First-principles data

formula & case & method & remark & projectile–nearest-atom separation at 48.2 fs [Å] & projectile–nearest-atom separation at 90 fs [Å] & projectile–nearest-atom separation at 162.4 fs [Å] & projectile–nearest-atom separation at 184.4 fs [Å] & projectile–nearest-atom separation at 200.2 fs [Å] & projectile–nearest-atom separation at 229.6 fs [Å] \\
\hline
reconstructed, unterminated β-Si3N4(0001) slab & one impact of a neutral 35 eV Ar atom, impinging along the normal, 0.1 Å off the middle of the widest gap between top atoms, lateral distances 0.24 Å to N sitting 1.7 Å below the top and 1.54 Å to Si sitting 1.9 Å below the top, 0 K slab, depths referenced to the host's top atom (positive below, negative above) & r2SCAN molecular dynamics & one trajectory, not a mean & 2.31 & 2.81 & 2.69 & 2.46 & 2.76 & 3.69 \\